Simulation summary

Crystal & Symmetry & System & Method & Shortest P–Ge bond length, q = +1 [angstrom] & Phosphorus displacement from the lattice site in the +1 charge state [angstrom] & Shortest P–Ge bond length, q = 0 [angstrom] & Phosphorus displacement from the lattice site in the 0 charge state [angstrom] & Shortest P–Ge bond length, q = -1 [angstrom] & Phosphorus displacement from the lattice site in the -1 charge state [angstrom] \\
\hline
cristobalite-like GeSe2 & I-42d & P on Se's site & HSE06 & 2.28 & 0.90 & 2.33 & 0.19 & 2.24 & 0.09 \\